* ZnAu3Sc2Mg2 (space group P-4m2): r²SCAN density of states within about 0.2 eV of the Fermi level 0.480 states/eV per atom
* PdY3Ba (space group Pm-3m): LAK density of states within about 0.2 eV of the Fermi level 1.329 states/eV per atom
* RhMgSb (space group F-43m): DFT-LDA density of states within about 0.2 eV of the Fermi level 0.561 states/eV per atom, mean Fermi velocity 7.403 10⁵ m/s, shear modulus (Hill average) 36.06 GPa, Young's modulus (Hill average) 97.96 GPa, elastic constant C11 163.0 GPa, elastic constant C12 91.18 GPa
* MoTa2ZrB4 (space group Pmm2): rMGGAC density of states within about 0.2 eV of the Fermi level 0.203 states/eV per atom
* CuZnAu4Cd2Ba2 (space group C222): OFR2 (remark: doubtful) density of states within about 0.2 eV of the Fermi level 0.377 states/eV per atom
* In2RhZn (space group P4/mmm): r2SCAN+rVV10+SOC density of states within about 0.2 eV of the Fermi level 0.320 states/eV per atom, mean Fermi velocity 7.325 10⁵ m/s
* In4WHf (space group F-43m): DFT-LDA density of states within about 0.2 eV of the Fermi level 0.799 states/eV per atom
* Ir3Ta (space group P6_3/mmc): LAK density of states within about 0.2 eV of the Fermi level 0.318 states/eV per atom
* A15 AuV3 (space group Pm-3n), biaxially strained by +1.2% in the (001) plane: PBEsol+SOC (remark: doubtful: the average over energy may be far from the value at the Fermi level itself, and can even change the other way) density of states within about 0.2 eV of the Fermi level 1.809 states/eV per atom
* ordered HfTa0.5Nb0.5Ge (space group P-4m2): rev-vdW-DF2 density of states within about 0.2 eV of the Fermi level 0.363 states/eV per atom
* Zn4AuIr2 (space group Cmmm): GGA-PBEsol density of states within about 0.2 eV of the Fermi level 0.271 states/eV per atom, shear modulus (Hill average) 65.30 GPa, Young's modulus (Hill average) 173.8 GPa, Poisson's ratio (Hill average) 0.331, longitudinal speed of sound in a polycrystal 4.424 km/s, transverse speed of sound in a polycrystal 2.223 km/s
* VW (space group Fd-3m), -0.75% biaxial strain in the (111) plane: LDA (VWN) density of states within about 0.2 eV of the Fermi level 0.872 states/eV per atom, mean Fermi velocity 5.255 10⁵ m/s